Simulation summary

## BCu₂InSe₄ in I4̄
r2SCAN results
effective mass of holes in the a–b plane: 1.1 m0
hole mass parallel to the c-axis: 0.93 m0

## ScZr2C2 in Immm
r2SCAN results
elastic tensor component C11: 302 GPa
elastic tensor component C12: 61.9 GPa
elastic tensor component C13: 65.5 GPa
elastic tensor component C22: 374 GPa
elastic tensor component C23: 48.1 GPa
elastic tensor component C33: 260 GPa